Computed values

formula	space group	method	result
triclinic Li2Pb9(P4O13)2(P2O7)2	P-1	HSE06	calculated minimum direct band gap 5.31 eV; calculated energy gap including spin-orbit interaction 4.90 eV; calculated E_g^dir (with SOC) 4.93 eV
Cs2AgZnF6	I4/mmm	HSE06	calculated minimum direct band gap 1.35 eV
triclinic BaSr2Ge3O9	P-1	HSE06	calculated minimum direct band gap 5.09 eV; calculated energy gap including spin-orbit interaction 5.10 eV
orthorhombic Rb4Mg2PbSn	Amm2	r²SCAN	calculated minimum direct band gap 0.48 eV; calculated energy gap including spin-orbit interaction 0.24 eV
triclinic CoV3Sb2(PO4)6	P1	HSE06	calculated minimum direct band gap 1.51 eV; calculated energy gap including spin-orbit interaction 1.48 eV
rhombohedral Sc6IrO12	R-3	GW (G0W0@r2SCAN)	calculated minimum direct band gap 1.90 eV; Z(VBM) 0.72; quasiparticle weight at the conduction band minimum 0.72
monoclinic CsKHfS3	C2/c	HSE06	calculated minimum direct band gap 3.35 eV; calculated energy gap including spin-orbit interaction 3.20 eV; calculated E_g^dir (with SOC) 3.34 eV
tetragonal Bi2SF4	P4_2/mnm	HSE06	calculated minimum direct band gap 2.50 eV; calculated energy gap including spin-orbit interaction 1.44 eV; calculated E_g^dir (with SOC) 1.51 eV